compound & space group & theory & remark & highest-frequency Γ mode without LO–TO splitting [cm⁻¹] \\
\hline
monoclinic lithium hexafluorotantalate (LiTaF₆) & C2/m & r²SCAN & without LO-TO splitting & 708 \\